Relaxed structures from a DFT study of these cases:
- the reaction Ga* + PEt3(g) → Ga(PEt3)* at a top Ga atom (originally bonded to 5 F) on GaF3(01-12) at its fivefold site
- the reaction Ga(PEt3)* + 3 F* → Ga vacancy + GaF3(PEt3)(g) at a top Ga atom (originally bonded to 5 F) on GaF3(01-12) at its fivefold site
- the reaction Ga* + 3 F* → Ga vacancy + GaF3(g) at a top Ga atom (originally bonded to 5 F) on GaF3(01-12) at its fivefold site
- the reaction Ga* + 3 F* + PEt3(g) → Ga vacancy + GaF3(PEt3)(g) at a top Ga atom (originally bonded to 5 F) on GaF3(01-12) at its fivefold site
- the vacancy left by removing a top Ga atom (originally bonded to 5 F) and 3 F on GaF3(01-12) at its fivefold site
- the etch reaction GaF3(s) + PEt3(g) → GaF3(PEt3)(g) of bulk GaF3 (R-3c)
- a top Ga atom (originally bonded to 5 F) carrying 1 PEt3 on GaF3(01-12) at its fivefold site

They can include metastable forms and reference structures, such as a clean host or a free molecule. Learned potentials proposed many of the starting structures, and made any amorphous part.

A slab (C6F144Ga48H15P), relaxed in r2SCAN+rVV10 with the first 56 atoms held:
214
Lattice="14.2072 0 0 0.9766 14.1736 0 0 0 30" pbc="T T F"
F 6.819 0.623 6
F 13.922 0.623 6
F 3.511 4.167 6.001
F 10.614 4.166 6
F 7.306 7.71 6
F 14.411 7.71 6
F 3.999 11.253 6
F 11.103 11.253 6
F 2.131 0.551 7.268
F 9.235 0.551 7.268
F 4.355 1.89 7.332
F 11.459 1.89 7.331
F 5.927 4.095 7.269
F 13.031 4.095 7.268
F 1.047 5.433 7.332
F 8.151 5.433 7.331
F 2.62 7.638 7.269
F 9.723 7.638 7.268
F 4.843 8.977 7.332
F 11.947 8.977 7.331
F 6.415 11.182 7.269
F 13.519 11.181 7.269
F 1.536 12.52 7.332
F 8.639 12.52 7.331
Ga 0.254 0.226 7.605
Ga 7.357 0.226 7.605
Ga 4.05 3.77 7.606
Ga 11.153 3.77 7.605
Ga 0.742 7.313 7.606
Ga 7.846 7.313 7.605
Ga 4.538 10.857 7.606
Ga 11.642 10.857 7.605
Ga 3.792 0.278 8.02
Ga 10.896 0.278 8.02
Ga 0.484 3.821 8.02
Ga 7.588 3.821 8.02
Ga 4.28 7.365 8.02
Ga 11.384 7.365 8.02
Ga 0.973 10.908 8.02
Ga 8.076 10.908 8.02
F 7.137 2.047 8.249
F 14.241 2.047 8.249
F 2.252 3.317 8.225
F 9.355 3.317 8.225
F 3.829 5.591 8.25
F 10.933 5.591 8.249
F 6.048 6.86 8.226
F 13.151 6.86 8.225
F 7.626 9.134 8.249
F 14.729 9.134 8.25
F 2.74 10.403 8.226
F 9.844 10.403 8.225
F 4.318 12.678 8.249
F 11.421 12.678 8.249
F 6.536 13.947 8.225
F 13.639 13.947 8.225
F 4.581 3.437 9.457
F 11.675 3.444 9.462
F 1.212 7.04 9.541
F 8.375 6.99 9.46
F 5.066 10.532 9.461
F 12.161 10.536 9.465
F 1.757 14.068 9.456
F 8.856 14.077 9.465
F 3.419 0.881 9.709
F 10.513 0.882 9.707
F 7.218 4.425 9.71
F 14.313 4.42 9.707
F 3.917 7.973 9.707
F 11.035 7.977 9.711
F 7.698 11.515 9.708
F 14.796 11.496 9.71
F 12.868 0.888 10.844
F 1.016 2.234 10.846
F 2.469 4.414 10.843
F 6.266 7.978 10.84
F 2.948 11.513 10.84
F 10.045 11.526 10.848
F 5.77 0.884 10.859
F 8.118 2.245 10.872
F 9.568 4.43 10.858
F 4.841 5.776 10.858
F 11.913 5.789 10.867
F 8.604 9.336 10.868
F 5.295 12.871 10.868
F 12.393 12.879 10.867
F 13.382 7.99 10.989
F 1.498 9.314 10.959
Ga 0.466 0.465 11.201
Ga 7.574 0.47 11.214
Ga 4.272 4.011 11.201
Ga 11.376 4.015 11.212
Ga 8.062 7.557 11.208
Ga 4.747 11.093 11.208
Ga 11.849 11.102 11.213
Ga 0.974 7.545 11.392
Ga 4.025 0.469 11.474
Ga 11.129 0.478 11.472
Ga 0.723 4.003 11.464
Ga 7.826 4.02 11.476
Ga 4.527 7.553 11.466
Ga 11.619 7.567 11.48
Ga 1.2 11.099 11.47
Ga 8.308 11.107 11.473
F 2.216 0.056 11.823
F 9.319 0.06 11.831
F 3.743 2.299 11.836
F 10.835 2.304 11.835
F 6.019 3.593 11.826
F 13.118 3.581 11.821
F 7.533 5.847 11.84
F 2.758 7.078 11.823
F 9.803 7.143 11.814
F 4.236 9.384 11.841
F 11.302 9.401 11.838
F 6.5 10.689 11.826
F 13.591 10.702 11.839
F 0.904 12.936 11.813
F 8.018 12.936 11.841
F 0.42 5.798 11.875
F 0.093 1.113 12.963
F 7.208 1.108 12.987
F 3.898 4.643 12.971
F 11.001 4.645 12.983
F 7.692 8.199 12.979
F 4.387 11.737 12.978
F 11.459 11.758 12.975
F 4.571 0.115 13.228
F 11.663 0.134 13.231
F 1.275 3.607 13.211
F 8.371 3.675 13.232
F 5.109 7.223 13.214
F 12.093 7.202 13.233
F 0.758 8.042 13.204
F 1.773 10.799 13.206
F 8.844 10.765 13.233
F 2.496 1.03 14.447
F 4.881 2.421 14.448
F 6.287 4.551 14.439
F 6.763 11.677 14.442
F 13.845 11.726 14.423
F 2.069 13.084 14.361
F 9.587 1.027 14.473
F 11.956 2.44 14.474
F 13.381 4.547 14.463
F 1.579 5.89 14.502
F 8.652 5.987 14.48
F 3.026 8.128 14.462
F 10.053 8.131 14.455
F 5.379 9.542 14.511
F 12.419 9.553 14.474
F 9.144 13.072 14.48
Ga 0.688 0.683 14.637
Ga 4.484 4.215 14.642
Ga 7.784 0.696 14.672
Ga 11.575 4.243 14.67
Ga 8.258 7.786 14.665
Ga 4.962 11.337 14.662
Ga 12.053 11.347 14.651
Ga 0.995 4.183 15.043
Ga 1.454 11.351 15.023
Ga 4.29 0.673 15.08
Ga 11.396 0.678 15.09
Ga 8.083 4.217 15.087
Ga 1.274 7.701 15.12
Ga 4.777 7.773 15.053
Ga 11.85 7.773 15.071
Ga 8.559 11.31 15.087
F 13.252 0.23 15.342
F 13.624 7.278 15.298
F 6.143 0.237 15.371
F 0.531 2.341 15.413
F 7.622 2.367 15.438
F 2.865 3.754 15.387
F 9.929 3.774 15.369
F 4.352 5.899 15.39
F 11.382 5.901 15.448
F 6.625 7.33 15.376
F 8.099 9.46 15.432
F 0.912 9.594 15.361
F 3.324 10.879 15.363
F 10.412 10.893 15.374
F 4.803 13.004 15.44
F 11.893 13.009 15.444
F 1.219 12.053 16.611
F 3.956 1.236 16.696
F 11.073 1.235 16.71
F 0.618 4.611 16.708
F 7.715 4.774 16.698
F 4.457 8.255 16.718
F 11.495 8.332 16.696
F 8.192 11.858 16.702
H 3.396 6.032 17.315
P 1.521 7.511 17.524
H 2.575 9.664 17.51
H 13.743 6.216 17.657
H 14.248 10.127 17.802
H 13.423 7.899 18.021
C 2.703 6.243 18.124
C 14.103 7.071 18.227
C 1.947 9.148 18.236
H 2.092 5.349 18.256
C 0.737 9.993 18.629
H 1.076 10.986 18.919
H 2.58 8.962 19.105
H 4.179 7.411 19.203
C 3.483 6.593 19.386
H 14.4 9.555 19.465
H 4.066 5.723 19.689
C 14.147 6.733 19.716
H 0.508 5.821 19.901
H 13.131 6.566 20.075
H 2.834 6.862 20.22
H 14.582 7.532 20.318

A slab (C6F144Ga48H15P), relaxed in r2SCAN+rVV10 with the first 56 atoms held:
214
Lattice="14.2072 0 0 0.9766 14.1736 0 0 0 30" pbc="T T F"
F 6.819 0.623 6
F 13.922 0.623 6
F 3.511 4.167 6.001
F 10.614 4.166 6
F 7.306 7.71 6
F 14.411 7.71 6
F 3.999 11.253 6
F 11.103 11.253 6
F 2.131 0.551 7.268
F 9.235 0.551 7.268
F 4.355 1.89 7.332
F 11.459 1.89 7.331
F 5.927 4.095 7.269
F 13.031 4.095 7.268
F 1.047 5.433 7.332
F 8.151 5.433 7.331
F 2.62 7.638 7.269
F 9.723 7.638 7.268
F 4.843 8.977 7.332
F 11.947 8.977 7.331
F 6.415 11.182 7.269
F 13.519 11.181 7.269
F 1.536 12.52 7.332
F 8.639 12.52 7.331
Ga 0.254 0.226 7.605
Ga 7.357 0.226 7.605
Ga 4.05 3.77 7.606
Ga 11.153 3.77 7.605
Ga 0.742 7.313 7.606
Ga 7.846 7.313 7.605
Ga 4.538 10.857 7.606
Ga 11.642 10.857 7.605
Ga 3.792 0.278 8.02
Ga 10.896 0.278 8.02
Ga 0.484 3.821 8.02
Ga 7.588 3.821 8.02
Ga 4.28 7.365 8.02
Ga 11.384 7.365 8.02
Ga 0.973 10.908 8.02
Ga 8.076 10.908 8.02
F 7.137 2.047 8.249
F 14.241 2.047 8.249
F 2.252 3.317 8.225
F 9.355 3.317 8.225
F 3.829 5.591 8.25
F 10.933 5.591 8.249
F 6.048 6.86 8.226
F 13.151 6.86 8.225
F 7.626 9.134 8.249
F 14.729 9.134 8.25
F 2.74 10.403 8.226
F 9.844 10.403 8.225
F 4.318 12.678 8.249
F 11.421 12.678 8.249
F 6.536 13.947 8.225
F 13.639 13.947 8.225
F 4.579 3.436 9.458
F 11.676 3.442 9.46
F 1.211 7.043 9.546
F 8.378 6.986 9.455
F 5.065 10.533 9.461
F 12.162 10.536 9.465
F 1.754 14.069 9.459
F 8.855 14.077 9.465
F 3.417 0.879 9.71
F 10.515 0.881 9.708
F 7.215 4.424 9.709
F 14.314 4.416 9.709
F 3.91 7.976 9.703
F 11.036 7.982 9.708
F 7.697 11.516 9.707
F 14.801 11.493 9.714
F 2.466 4.413 10.848
F 6.265 7.976 10.83
F 2.947 11.514 10.844
F 10.045 11.524 10.849
F 5.768 0.885 10.859
F 12.868 0.887 10.85
F 1.016 2.233 10.858
F 8.116 2.244 10.873
F 9.567 4.427 10.854
F 4.838 5.775 10.853
F 11.914 5.788 10.86
F 8.605 9.337 10.862
F 5.295 12.873 10.869
F 12.394 12.878 10.868
F 13.384 7.993 10.986
F 1.5 9.316 10.973
Ga 0.466 0.464 11.206
Ga 7.572 0.469 11.215
Ga 4.271 4.01 11.202
Ga 11.375 4.013 11.208
Ga 8.063 7.557 11.2
Ga 4.746 11.094 11.209
Ga 11.849 11.1 11.213
Ga 0.973 7.545 11.403
Ga 4.024 0.47 11.476
Ga 11.127 0.477 11.474
Ga 0.722 4.004 11.47
Ga 7.825 4.019 11.475
Ga 4.525 7.554 11.456
Ga 11.622 7.566 11.472
Ga 1.2 11.1 11.479
Ga 8.306 11.107 11.473
F 2.215 0.054 11.827
F 9.318 0.059 11.831
F 3.742 2.299 11.837
F 10.834 2.303 11.834
F 6.017 3.595 11.827
F 13.115 3.58 11.823
F 7.534 5.848 11.837
F 2.76 7.078 11.826
F 9.806 7.138 11.8
F 4.235 9.384 11.836
F 11.305 9.398 11.838
F 6.499 10.691 11.825
F 13.591 10.703 11.841
F 0.907 12.936 11.825
F 8.017 12.935 11.842
F 0.416 5.798 11.878
F 0.092 1.106 12.973
F 7.203 1.106 12.988
F 3.896 4.642 12.972
F 10.998 4.644 12.976
F 7.688 8.201 12.963
F 4.382 11.744 12.977
F 11.456 11.757 12.973
F 4.567 0.122 13.232
F 11.66 0.133 13.233
F 1.267 3.617 13.222
F 8.366 3.673 13.231
F 5.1 7.215 13.201
F 12.123 7.193 13.217
F 0.767 8.032 13.217
F 1.773 10.817 13.22
F 8.839 10.766 13.233
F 2.486 1.035 14.439
F 6.283 4.555 14.447
F 10.063 8.139 14.361
F 13.843 11.731 14.413
F 9.579 1.024 14.467
F 4.872 2.427 14.459
F 11.955 2.437 14.468
F 13.376 4.549 14.47
F 1.579 5.904 14.515
F 8.682 5.978 14.469
F 3.032 8.128 14.526
F 5.367 9.543 14.463
F 12.428 9.555 14.472
F 6.758 11.669 14.455
F 2.06 13.086 14.451
F 9.131 13.072 14.491
Ga 4.478 4.223 14.648
Ga 8.284 7.78 14.638
Ga 12.053 11.35 14.649
Ga 0.679 0.698 14.653
Ga 7.775 0.698 14.675
Ga 11.57 4.239 14.663
Ga 4.952 11.334 14.66
Ga 4.807 7.765 15.038
Ga 11.843 7.772 15.038
Ga 1.436 11.338 15.047
Ga 4.279 0.676 15.084
Ga 11.387 0.679 15.09
Ga 0.99 4.195 15.056
Ga 8.084 4.221 15.086
Ga 8.556 11.301 15.091
Ga 1.277 7.685 15.161
F 6.654 7.296 15.323
F 13.617 7.286 15.331
F 6.133 0.246 15.379
F 13.243 0.243 15.357
F 0.528 2.353 15.435
F 7.62 2.371 15.438
F 2.858 3.761 15.392
F 9.93 3.766 15.369
F 4.334 5.909 15.387
F 11.368 5.906 15.42
F 8.116 9.443 15.426
F 0.896 9.572 15.353
F 3.314 10.887 15.378
F 10.412 10.895 15.368
F 4.798 13.004 15.436
F 11.892 13.01 15.445
F 11.38 8.334 16.635
F 3.925 1.239 16.696
F 11.057 1.242 16.707
F 0.609 4.669 16.705
F 7.725 4.782 16.697
F 4.631 8.285 16.707
F 8.192 11.836 16.709
F 1.114 11.944 16.663
H 13.05 6.06 17.498
H 3.116 9.445 17.525
H 3.927 5.659 17.59
P 1.465 7.705 17.609
H 13.449 8.585 17.615
H 1.5 10.061 17.833
C 2.219 9.29 18.119
C 13.97 7.876 18.261
H 1.586 5.481 18.404
C 13.15 6.605 18.433
C 3.66 6.076 18.557
C 2.17 6.37 18.637
H 4.274 6.96 18.709
H 12.152 6.873 18.778
H 13.599 5.93 19.162
H 14.101 8.374 19.227
H 3.916 5.338 19.319
C 2.544 9.385 19.608
H 1.894 6.682 19.652
H 2.876 10.399 19.832
H 3.345 8.703 19.892
H 1.68 9.18 20.242

A slab (C6F144Ga48H15P), relaxed in r2SCAN+rVV10 with the first 56 atoms held:
214
Lattice="14.2072 0 0 0.9766 14.1736 0 0 0 30" pbc="T T F"
F 6.819 0.623 6
F 13.922 0.623 6
F 3.511 4.167 6.001
F 10.614 4.166 6
F 7.306 7.71 6
F 14.411 7.71 6
F 3.999 11.253 6
F 11.103 11.253 6
F 2.131 0.551 7.268
F 9.235 0.551 7.268
F 4.355 1.89 7.332
F 11.459 1.89 7.331
F 5.927 4.095 7.269
F 13.031 4.095 7.268
F 1.047 5.433 7.332
F 8.151 5.433 7.331
F 2.62 7.638 7.269
F 9.723 7.638 7.268
F 4.843 8.977 7.332
F 11.947 8.977 7.331
F 6.415 11.182 7.269
F 13.519 11.181 7.269
F 1.536 12.52 7.332
F 8.639 12.52 7.331
Ga 0.254 0.226 7.605
Ga 7.357 0.226 7.605
Ga 4.05 3.77 7.606
Ga 11.153 3.77 7.605
Ga 0.742 7.313 7.606
Ga 7.846 7.313 7.605
Ga 4.538 10.857 7.606
Ga 11.642 10.857 7.605
Ga 3.792 0.278 8.02
Ga 10.896 0.278 8.02
Ga 0.484 3.821 8.02
Ga 7.588 3.821 8.02
Ga 4.28 7.365 8.02
Ga 11.384 7.365 8.02
Ga 0.973 10.908 8.02
Ga 8.076 10.908 8.02
F 7.137 2.047 8.249
F 14.241 2.047 8.249
F 2.252 3.317 8.225
F 9.355 3.317 8.225
F 3.829 5.591 8.25
F 10.933 5.591 8.249
F 6.048 6.86 8.226
F 13.151 6.86 8.225
F 7.626 9.134 8.249
F 14.729 9.134 8.25
F 2.74 10.403 8.226
F 9.844 10.403 8.225
F 4.318 12.678 8.249
F 11.421 12.678 8.249
F 6.536 13.947 8.225
F 13.639 13.947 8.225
F 4.579 3.437 9.458
F 11.676 3.441 9.46
F 1.211 7.043 9.546
F 8.377 6.986 9.455
F 5.065 10.532 9.461
F 12.163 10.536 9.465
F 1.754 14.069 9.459
F 8.856 14.077 9.465
F 3.417 0.879 9.709
F 10.516 0.881 9.708
F 7.215 4.425 9.709
F 14.315 4.416 9.709
F 3.91 7.975 9.704
F 11.036 7.983 9.707
F 7.697 11.516 9.706
F 14.802 11.492 9.714
F 2.466 4.413 10.849
F 6.264 7.975 10.83
F 2.947 11.513 10.845
F 10.045 11.524 10.847
F 5.769 0.885 10.858
F 12.869 0.887 10.85
F 1.017 2.233 10.858
F 8.116 2.244 10.872
F 9.567 4.428 10.853
F 4.838 5.776 10.855
F 11.914 5.788 10.858
F 8.605 9.337 10.861
F 5.295 12.873 10.869
F 12.395 12.879 10.867
F 13.385 7.994 10.986
F 1.5 9.315 10.975
Ga 0.467 0.464 11.206
Ga 7.573 0.469 11.215
Ga 4.271 4.011 11.203
Ga 11.376 4.014 11.208
Ga 8.062 7.557 11.199
Ga 4.746 11.094 11.209
Ga 11.849 11.1 11.213
Ga 0.973 7.545 11.403
Ga 4.025 0.471 11.475
Ga 11.128 0.477 11.474
Ga 0.722 4.003 11.471
Ga 7.826 4.019 11.474
Ga 4.525 7.555 11.459
Ga 11.621 7.566 11.471
Ga 1.2 11.1 11.48
Ga 8.307 11.107 11.472
F 2.215 0.054 11.827
F 9.319 0.059 11.831
F 3.743 2.299 11.837
F 10.834 2.303 11.833
F 6.018 3.594 11.826
F 13.115 3.58 11.823
F 7.534 5.847 11.836
F 2.759 7.079 11.829
F 9.806 7.137 11.798
F 4.235 9.385 11.838
F 11.305 9.399 11.837
F 6.499 10.69 11.825
F 13.591 10.703 11.841
F 0.907 12.936 11.825
F 8.017 12.935 11.841
F 0.416 5.798 11.878
F 0.093 1.106 12.973
F 7.204 1.107 12.988
F 3.898 4.642 12.972
F 10.999 4.645 12.976
F 7.685 8.201 12.961
F 4.382 11.743 12.977
F 11.456 11.759 12.972
F 4.57 0.124 13.231
F 11.662 0.133 13.233
F 1.266 3.617 13.223
F 8.369 3.672 13.229
F 5.096 7.219 13.206
F 12.123 7.193 13.215
F 0.768 8.03 13.22
F 1.773 10.815 13.222
F 8.841 10.766 13.231
F 10.061 8.142 14.35
F 2.488 1.033 14.439
F 6.286 4.555 14.444
F 6.759 11.667 14.45
F 13.843 11.731 14.414
F 9.581 1.024 14.467
F 4.874 2.428 14.458
F 11.957 2.438 14.466
F 13.375 4.549 14.471
F 1.576 5.902 14.515
F 8.686 5.978 14.465
F 3.031 8.127 14.549
F 5.365 9.542 14.476
F 12.427 9.556 14.469
F 2.061 13.084 14.451
F 9.132 13.072 14.489
Ga 4.481 4.224 14.648
Ga 8.284 7.78 14.635
Ga 12.053 11.351 14.648
Ga 0.682 0.695 14.652
Ga 7.777 0.698 14.674
Ga 11.57 4.239 14.662
Ga 4.954 11.335 14.661
Ga 4.809 7.761 15.049
Ga 11.836 7.774 15.034
Ga 1.436 11.336 15.049
Ga 4.282 0.679 15.083
Ga 11.389 0.68 15.089
Ga 0.989 4.193 15.059
Ga 8.087 4.221 15.083
Ga 8.556 11.301 15.089
Ga 1.267 7.681 15.16
F 6.658 7.292 15.322
F 13.607 7.285 15.331
F 6.135 0.247 15.378
F 13.246 0.242 15.356
F 0.533 2.351 15.434
F 7.622 2.371 15.437
F 2.858 3.76 15.389
F 9.932 3.764 15.367
F 4.339 5.907 15.39
F 11.364 5.907 15.418
F 8.118 9.442 15.424
F 0.894 9.571 15.356
F 3.315 10.89 15.379
F 10.412 10.896 15.368
F 4.804 13.006 15.434
F 11.893 13.011 15.444
F 11.365 8.343 16.626
F 3.929 1.243 16.695
F 11.06 1.243 16.706
F 0.604 4.675 16.705
F 7.734 4.783 16.695
F 4.653 8.27 16.724
F 8.189 11.839 16.706
F 1.116 11.942 16.666
H 3.093 9.433 17.441
H 3.637 5.356 17.518
H 13.01 6.117 17.536
P 1.439 7.702 17.606
H 13.45 8.647 17.615
H 1.506 10.051 17.871
C 2.24 9.272 18.093
C 13.954 7.932 18.267
H 4.247 6.72 18.445
H 1.414 5.522 18.505
C 3.535 5.898 18.455
C 13.102 6.685 18.458
C 2.098 6.356 18.647
H 12.103 6.983 18.773
H 13.52 6.023 19.217
H 14.107 8.44 19.226
H 3.801 5.213 19.26
C 2.677 9.337 19.553
H 1.943 6.739 19.662
H 3.494 8.645 19.759
H 3.034 10.345 19.77
H 1.862 9.125 20.247
